Simulation summary

We ran r²SCAN+rVV10 on monoclinic (P21/c) HfO2 with La on 3.12% of the cation sites and Nb on 3.12% of the cation sites (stress-free, one quasi-random Hf30LaNbO64 cell) and found that its mean q_B(La) is 2.14 e, its mean q_B(Hf) is 2.72 e, its mean q_B(Nb) is 2.88 e and its mean q_B(O) is -1.35 e.